1. GeHfO8Ti2 in P3: SevenNet-l3i5 (machine-learned potential) enthalpy of mixing ΔH_mix from the P321 end members GeTiO4 and HfTiO4 -26.16 meV atom⁻¹